Calculated properties

## Co (Fmmm, orthorhombic)
DFT (PBEsol) results
remark: not the ground state
DOS within ~0.4 eV of EF: 2.124 states/eV per atom
maximum local spin moment: 1.457 Bohr magnetons
measured: Co (phase not stated): ordered moment 1.71 μB (for Co, spin moment, 3d plus 4s, neutron diffraction)

## Mo2S3Se, sheet
DFT (PBEsol) results
remark: doubtful
electron affinity: 3.84 eV